Cd-substituted GaSb (F-43m, Ga-site dopant fraction 6.25%, dopant concentration 1.1×10²¹ cm⁻³), regular array of uncharged dopant atoms, r2SCAN+rVV10-optimized cell of the undoped host, spin-orbit effects omitted by HSE06 on r2SCAN geometries (remark: not checked against measurements) -> Fermi velocity relative to that of the undoped band, corrected for supercell zone folding 0.99, unfolded spectral weight at the Fermi level 85 %, site-projected band weight on Cd (Fermi surface) 3.4 %, wavefunction weight of the undoped band on the replaced atom at kF 1.5 %
H interstitial in amorphous In-Sb-O (In:Sb = 5:1) by HISS (remark: a learned potential made the glass; not checked against measurements; some of its traps are shallow in r2SCAN, and may ionise in a larger cell) -> std. dev. of the charge-state transition level ε(+1/-1) over sites 0.24 eV, standard deviation among sites of the charge-state transition level (+1/-1), after any energetically downhill hop in either charge state 0.27 eV
O vacancy with added 2 H near the interface of Hf0.5Zr0.5O2/SiO2 on Si(001), depth 0.1 Å in the amorphous Hf0.5Zr0.5O2, from interface 2 (the first interface between SiO2 and Hf0.5Zr0.5O2) by r2SCAN meta-GGA (remark: one site in one model; includes a wider rearrangement of the stack; not checked against measurements) -> total detachment energy of 2 H to free atoms at unchanged charge state 0 5.61 eV, Eb(2 H), free-atom reference, positive if bound, EF at EC(Si) 5.61 eV
an O vacancy near the interface of HfO2/SiO2 on Si(001), 4.6 Å into the amorphous HfO2 from interface 3, the second interface of SiO2 with HfO2, at a site bonded to 3 Hf by HSE06 hybrid DFT (remark: one site in one model; one charge is only metastable; includes a wider rearrangement of the stack; not converged with the cell's size; a lower structure may be missing; this method missed its lab check) -> +2/+1 trap level above the silicon valence band edge 1.22 eV, E_CBM(Si) − ε(+2/+1) -0.10 eV, (+2/+1) charge transition level above the VBM of amorphous HfO2 4.45 eV, energy from the +2/+1 transition level up to the amorphous HfO2 CBM 1.10 eV, (+2/+1) charge transition level above the VBM of amorphous SiO2 5.08 eV, energy from the +2/+1 transition level up to the amorphous SiO2 CBM 2.39 eV
a-InGaZnO (In:Ga:Zn = 3:2:1), Ga atom (bonded to 6 O; 3.80 Å from the defect) at an O vacancy (charge 0; the missing O was bonded to 2 In, 1 Ga and 1 Zn; nearest metals In at 1.7 Å, Ga at 1.8 Å, Zn at 2.2 Å, In at 2.4 Å and In at 3.4 Å) by r2SCAN meta-GGA (remark: not checked against measurements; a learned potential made the glass; with the core hole its sign may differ) -> Ga 1s binding energy shift in the initial-state approximation, relative to the Ga mean in the pristine film -0.14 eV, initial-state chemical shift of the Ga 1s XPS binding energy from the same atom's defect-free value -0.02 eV
InP, silicon substitutional on phosphorus (Si_{P}), charge -1, Td symmetry, local vibrational mode: the only one, 3-fold degenerate by HSE06 at r2SCAN's lattice -> harmonic wavenumber for a supercell of 64 lattice sites with single-k-point sampling 369 cm⁻¹
(2×1)-reconstructed Ge(100) surface with each dimer atom capped by a single H, etch step (*Ge)2(*GeH)Ge• + CF4(g) → (*Ge)2(*GeH)GeF + CF3(g) (the dangling bond taking F from CF4), simulation cell of 1.28 nm² by HSE06-D3(BJ)//r2SCAN+rVV10 with a ωB97M-V cluster correction (remark: not checked against measurements) -> adsorption energy ΔE_ads of the unreacted species (more negative = more strongly bound) -0.16 eV, overall reaction energy (isolated reactants to isolated products) 0.82 eV, energy of the adsorbed products relative to the separated reactants 0.67 eV, desorption energy E_des of the volatile product 0.15 eV
P_Si + H near the Si4O5N2/Si(001) interface, distance from interface 1 into the Si: 3.5 Å by HSE06 hybrid DFT (remark: one site in one model; shallow levels aren't counted; its depth differs with its charge) -> preferred charge state for a Fermi level at the Si valence-band edge 2 e, q(EF = EC), Si 0.00 e